With r2SCAN meta-GGA, we obtain for cubic SrLaNi₄ (space group F4̄3m) a reflectance dip wavelength of 510 nm and a reflectivity at the dip of 48 %. Calculations on tetragonal BaInGa (space group P4/nmm) with r2SCAN meta-GGA yield a reflectance dip wavelength of 410 nm and a reflectivity at the dip of 57 %. Calculations on orthorhombic SrSn₂Te₄ (space group Cmcm) with r²SCAN+rVV10 yield a reflectance dip wavelength of 540 nm and a reflectivity at the dip of 45 %. With r2SCAN meta-GGA, we obtain for hexagonal Cu₂Sn₃ (space group P6₃/mmc) a reflectance dip wavelength of 440 nm and a reflectivity at the dip of 70 %. Calculations on tetragonal Y₂MnCuC (space group P4/mmm) with r2SCAN meta-GGA yield a reflectance dip wavelength of 620 nm and a reflectivity at the dip of 40 %. Calculations on cubic CrFe₄Pt (space group F4̄3m) with r2SCAN meta-GGA yield a reflectance dip wavelength of 530 nm and a reflectivity at the dip of 54 %. With r2SCAN meta-GGA, we obtain for trigonal CuSnAs (space group P3m1) a reflectance dip wavelength of 470 nm and a reflectivity at the dip of 61 %. With r2SCAN meta-GGA, we obtain for hexagonal PuAlSiH (space group P6̄m2) a reflectance dip wavelength of 630 nm and a reflectivity at the dip of 43 %. With r2SCAN meta-GGA, we obtain for orthorhombic Sr₃Ag₃In₈ (space group Immm) a reflectance dip wavelength of 680 nm and a reflectivity at the dip of 61 %. With r2SCAN meta-GGA, we obtain for CuAgZn5 (space group P4/mmm) a reflectance dip wavelength of 530 nm and a reflectivity at the dip of 61 %. Calculations on Sr2NiCu3 (space group Fmmm) with r2SCAN meta-GGA yield a reflectance dip wavelength of 600 nm and a reflectivity at the dip of 48 %. Calculations on orthorhombic Hf₂ZrIr₃ (space group Cmmm) with r2SCAN meta-GGA yield a reflectance dip wavelength of 460 nm and a reflectivity at the dip of 41 %.